DFT results

r2SCAN meta-GGA gives Fe$_{3}$Co$_{2}$Ni (P4mm) a total magnetic moment per atom of 2.1 μB per atom.